Calculated properties

crystal  space group  case  functional  E$_f$ [eV]
ordered Sn$_{0.25}$Si$_{0.75}$  P-4m2  neutral antisite Sn on the Si sublattice (Sn$_\text{Si}$) (site 3 of 5), in the tin-rich limit, using a cell of 24 atoms  GGA-PBEsol  0.44